* 4H-CSi (P6_3mc), complex of a phosphorus atom occupying a silicon lattice site and a scandium atom occupying a silicon lattice site, 4H polytype, charge +1, spin 1/2, on the quasi-cubic site of Si and the quasi-cubic site of Si, about C1 symmetry, nucleus: C with 4 Si at 1.87 to 1.90 Å, 2.81 Å from the atom with the most spin: DD-PBE0 on HSE06 geometries isotropic ¹³C hyperfine coupling constant 9.86 MHz, ¹³C anisotropic hyperfine parameter b (A∥ = a + 2b) 7.17 MHz, Voronoi atomic spin population ρ 0.064 electrons